{"compound": "oxygen interstitial (O_i) in amorphous InGaZnO4", "system": "at a site where it rests at charge 0 as a peroxide ion, with O bonded to In at 2.15 Å, Ga at 2.20 Å, In at 2.30 Å, and O bonded to Ga at 1.95 Å, Zn at 2.13 Å, Fermi level at the conduction band minimum, against ½O2", "method": "DFT (r2SCAN)", "remark": "a learned potential made the glass; not checked against measurements, and a related check on crystals missed; one site in one model", "formation energy at charge 0 [eV]": 0.74}
{"compound": "RuF2 adsorbate on Ru(0001)", "method": "rev-vdW-DF2", "remark": "this method missed its lab check", "E_form (ref. Ru(s), HF(g), H2(g)) [eV]": 0.27}
{"compound": "Si(CH3)(OC(CH3)(CHC(CH3)(O)))* on Mo(110)", "method": "optB88-vdW//rev-vdW-DF2", "remark": "the same calculation in rev-vdW-DF2 missed its lab check", "formation energy with CH4(g), SiH4(g), H2O(g) and H2(g) as reference species [eV]": 1.60}
{"compound": "CNH2 adsorbed on Rh(111) precovered with 4.0 C per nm²", "system": "1.01 nm² cell", "method": "RPBE//rev-vdW-DF2", "remark": "the same calculation in rev-vdW-DF2 missed its lab check on clean surfaces", "formation energy (gas-phase references: CH4, NH3, H2) [eV]": 1.50, "adsorption energy difference from the bare surface (positive if weaker) [eV]": 0.18}
{"compound": "N occupying the oxygen site in amorphous 3:2:1 In-Ga-Zn oxide", "system": "on a threefold O site with Ga (1.85, 1.88 Å) and In (2.20 Å) neighbors in the defect-free host, Fermi energy at the conduction band edge, with respect to ½N2 and ½O2", "method": "DFT (r2SCAN)", "remark": "a learned potential made the glass; not checked against measurements, and a related check on crystals missed; a single hole may be bound too weakly; one site in one model", "formation energy at charge 0 [eV]": 4.47}
{"compound": "MoO(OH)Br2 adsorbed on Si-terminated t-MoSi2(112)", "method": "r2SCAN+rVV10//rev-vdW-DF2", "remark": "the same calculation in rev-vdW-DF2 missed its lab check; the surface itself rearranges", "formation energy taking Mo(s), HBr(g), H2O(g) and H2(g) as the reference states [eV]": -4.41}
{"compound": "Ta(NH3)I3 adsorbed on (10-11)-oriented ε-TaN terminated by nitrogen atoms", "method": "RPBE//rev-vdW-DF2", "remark": "the same calculation in rev-vdW-DF2 missed its lab check; some starts fell apart, so it may be short-lived", "formation energy taking Ta(s), HI(g), NH3(g) and H2(g) as the reference states [eV]": -5.15}
{"compound": "O interstitial near the amorphous Al2O3/amorphous InGa3Zn2O8 interface", "system": "distance to interface 2 = 1.6 Å, in a-InGa3Zn2O8, CN(O) = 1 at q = +2, CN(Ga) = 2 and CN(Zn) = 1 at q = -2, E_F - E_VBM(a-InGa3Zn2O8) = 0, μ referenced to O2 molecules", "method": "DFT (r2SCAN)", "remark": "one site in one model; includes a wider rearrangement of the stack; not converged with the cell's size; not checked against measurements", "formation energy of the defect with charge q = +2 [eV]": -0.30}
{"compound": "CH3CCHC adsorbed on Al-terminated theta-CuAl2(001)", "method": "r2SCAN+rVV10//rev-vdW-DF2", "remark": "the same calculation in rev-vdW-DF2 missed its lab check; the surface itself rearranges", "formation energy relative to CH4(g) and H2(g) [eV]": 4.83}
{"compound": "CH3CH(CH2)OH adsorbate on Ir(111)", "method": "RPBE//rev-vdW-DF2", "remark": "the same calculation in rev-vdW-DF2 missed its lab check", "formation energy (gas-phase references: CH4, H2O, H2) [eV]": 3.07}
{"compound": "N occupying the oxygen site in amorphous 1:3:2 In-Ga-Zn oxide", "system": "Fermi level at the conduction band edge, reference states ½N2 and ½O2, oxygen site with original nearest neighbors Ga (1.87 Å) and In (2.07, 2.07 Å)", "method": "DFT (r2SCAN)", "remark": "a learned potential made the glass; not checked against measurements, and a related check on crystals missed; a single hole may be bound too weakly; one site in one model", "formation energy at charge 0 [eV]": 4.58}
{"compound": "an O vacancy near the interface of SiO2 on 4H-SiC(11-20)", "system": "1.7 Å into the amorphous SiO2 from interface 2, at a site bonded to 2 Si, Fermi level at the VBM of 4H-SiC, against O2 molecules", "method": "hybrid DFT (HSE06)", "remark": "one site in one model; the carrier is trapped on other atoms nearby; the defect moves or rebonds away from this site; not checked against measurements", "formation energy of the defect with charge q = -2 [eV]": 12.71}
{"compound": "H interstitial defect in the vicinity of the monoclinic HfO2(001)/a-SiO2 interface", "system": "6.3 Å into the amorphous SiO2 from interface 1, bonded to 1 O at charge +1, bonded to 1 Si at charge -1, Fermi level at the VBM of monoclinic HfO2, against H2 molecules", "method": "hybrid DFT (HSE06)", "remark": "one site in one model; its depth differs with its charge; not checked against measurements", "formation energy of the defect with charge q = -1 [eV]": 5.62}
{"compound": "CF2C(O)CHC(CF2)O adsorbate on Cu(111)", "method": "r2SCAN+rVV10//rev-vdW-DF2", "remark": "the same calculation in rev-vdW-DF2 missed its lab check", "formation energy with H2O(g), CH4(g), HF(g) and H2(g) as reference species [eV]": 10.45}
{"compound": "an O vacancy near the interface of SiO2 on Si(110)", "system": "3.4 Å into the amorphous SiO2 from interface 2, at a site bonded to 2 Si, Fermi level at the VBM of Si, against O2 molecules", "method": "hybrid DFT (HSE06)", "remark": "one site in one model; not checked against measurements", "formation energy of the defect with charge q = +2 [eV]": 5.51, "formation energy of the defect with charge q = 0 [eV]": 5.12}
{"compound": "CNH2 adsorbate on the silicon-terminated (111) face of TiSi2 in the C54 structure", "method": "optB88-vdW//rev-vdW-DF2", "remark": "the same calculation in rev-vdW-DF2 missed its lab check", "formation energy (gas-phase references: CH4, NH3, H2) [eV]": 1.81}
{"compound": "near-interface V_O, SiO2 on the polar faces of GaN", "system": "0.7 Å into the amorphous SiO2 from interface 1, the Ga face, (0001), of GaN against SiO2, at a site bonded to 2 Ga + 1 Si, Fermi level at the VBM of GaN, against O2 molecules", "method": "DFT (r2SCAN)", "remark": "one site in one model; not checked against measurements", "formation energy of the defect with charge q = +2 [eV]": 2.42, "formation energy of the defect with charge q = +1 [eV]": 3.80, "formation energy of the defect with charge q = 0 [eV]": 4.78, "formation energy of the defect with charge q = -1 [eV]": 7.43}
{"compound": "Ta(N(CH3)2)4/TaSi2(10-12) (Si-terminated)", "method": "r2SCAN+rVV10//rev-vdW-DF2", "remark": "the same calculation in rev-vdW-DF2 missed its lab check", "formation energy taking Ta(s), CH4(g), NH3(g) and H2(g) as the reference states [eV]": 5.51}